At the MACE-MPA-0 (machine-learned potential) level, orthorhombic Os<sub>3</sub>O<sub>6</sub>Br<sub>5</sub>Cl (space group Fmm2) (remark: doubtful: it includes the strain energy of another functional's geometry) shows an alloy formation enthalpy from the I4/mmm parent compounds OsO<sub>2</sub>Cl<sub>2</sub> and OsO<sub>2</sub>Br<sub>2</sub> of -5.773 meV atom⁻¹.